DFT results

PET-OMat-S (machine-learned potential) predicts that MnAgZn in P4/nmm has a formation energy of 0.0 eV/atom. DFT-LDA predicts that TiTaGe in I4/mmm (remark: doubtful: it includes the strain energy of another functional's geometry) has a formation energy of -0.5 eV/atom. SevenNet-l3i5 (machine-learned potential) gives ordered CuAl0.25Ga0.75O2 in C2/m a formation energy of -1.5 eV/atom. WC gives ordered Cd0.5Hg0.25Zn0.25S in I-42m (remark: doubtful: it includes the strain energy of another functional's geometry) a formation energy of -0.6 eV/atom. r²SCAN gives potassium hexafluorohafnate in P-62m a formation energy of -3.7 eV/atom. WC predicts that ordered Cs0.2K0.8H in C2/m (remark: doubtful: it includes the strain energy of another functional's geometry) has a formation energy of -0.3 eV/atom. PET-MAD-S 1.6 (machine-learned potential) gives CaMgCu in P21/c a formation energy of -0.1 eV/atom. PET-OMAD-S (machine-learned potential) predicts that ordered Ba0.5Ca0.5Rh3Ge2 in P6/mmm has a formation energy of -0.7 eV/atom.